- Sr6PtP2N (P21/c): r2SCAN+rVV10 shifted to the HSE06 gap refractive index (589 nm, nearly ⊥ bc plane) 3.54, RI at 589 nm (along b) 3.62, refractive index at 5° from [001] at a wavelength of 589 nm 4.21
- CsNaAg2I4 (I222): r2SCAN+rVV10 shifted to the HSE06 gap na(589 nm) 2.08, RI at 589 nm (along b) 2.04, nc(589 nm) 1.94
- CuAs4S3Cl (Pbcm): r2SCAN+rVV10 shifted to the HSE06 gap na(589 nm) 2.98, RI at 589 nm (along b) 2.97, nc(589 nm) 2.80
- silver zinc pyrophosphate (P42/mnm): r2SCAN shifted to the HSE06 gap ordinary refractive index at 589 nm 1.72, nc(589 nm) 1.74